Simulation summary

Q: What does PBE0 give for LaZrF7 (Cmcm)?
A: The formation energy is -4.10 eV per atom.

Task: estimate the r²SCAN result for CaLa2B2N4 (Immm).
Answer: formation energy -1.39 eV per atom

Q: What does HSE give for CsSiF₅ (Imm2, no. 44)?
A: The formation energy is -3.29 eV per atom.

Q: What does r2SCAN+U give for K₅Co₂F₁₂ (C2/m, no. 12)?
A: The formation energy is -2.61 eV per atom.

Task: estimate the GGA-PBE result for Li₄Rh₂PbAs (I4̄2d, no. 122).
Answer: formation energy -0.43 eV per atom

Q: What does r2SCAN+U give for FeSnO₂F₂ (I4₁md, no. 109)?
A: The formation energy is -2.18 eV per atom.

Q: What does r2SCANh give for Pb₂MgTeO₆ (R3, no. 146)?
A: The formation energy is -1.60 eV per atom.

Q: What does r2SCAN+rVV10 give for CsCaBiCl₆ (P312, no. 149)?
A: The formation energy is -2.02 eV per atom.